aluminum in Fm3̄m, (111) cleavage through a layer of interstitial C, 3.63 C atoms/nm² (1 per 4 primitive surface cells), charge-neutral supercell, cleaved between atomic layers 2.30 Å apart
functional: r2SCAN
remark: not checked against measurements
change in the relaxed work of separation per C atom (its segregation energy from the crystal to the new surface, negative if it embrittles): -0.19 eV
relative change in the relaxed work of separation (from the pure crystal's): -6.0 %
relaxed work of separation (both faces together): 1.777 J/m²